[r²SCAN] Hf5Sb3 [Fmmm], neutral Hf vacancy (11-fold site), 32-atom cell: mean outward shift of the defect site's first shell of neighbours = -0.018 Å, largest shift of a host atom = 0.204 Å
[r²SCAN] Ga3N2P [I-4m2], neutral P vacancy, 30-atom cell: mean outward shift of the defect site's first shell of neighbours = -0.259 Å, largest shift of a host atom = 0.363 Å
[r²SCAN] TiAu2Zn2 [Cmcm], neutral Zn vacancy (14-fold site), 30-atom cell: mean outward shift of the defect site's first shell of neighbours = -0.077 Å, largest shift of a host atom = 0.470 Å
[r²SCAN] InAuCuBi [P3m1], neutral vacant In site (Va_{In}), 36-atom simulation cell: mean outward shift of the defect site's first shell of neighbours = 0.123 Å, largest shift of a host atom = 0.206 Å
[r²SCAN] BaRhPtIn2 [P4/nmm], neutral Ba vacancy, 30-atom cell: mean outward shift of the defect site's first shell of neighbours = -0.033 Å, largest shift of a host atom = 0.220 Å
[r²SCAN] In2Ga2PAs3 [Pm], neutral P-on-In antisite (site 2 of 4), 32-atom cell: mean outward shift of the defect site's first shell of neighbours = -0.106 Å, largest shift of a host atom = 0.200 Å
[GGA-PBEsol] Ru5Co [R32], neutral vacant Ru site (Va_{Ru}) (next to 2 Co and 10 Ru), 24-atom simulation cell: mean outward shift of the defect site's first shell of neighbours = -0.024 Å, largest shift of a host atom = 0.058 Å
[r²SCAN] Fr2KYBr6 [Fm-3m], neutral K on the Fr site (K_{Fr}), 40-atom simulation cell: mean outward shift of the defect site's first shell of neighbours = -0.035 Å, largest shift of a host atom = 0.037 Å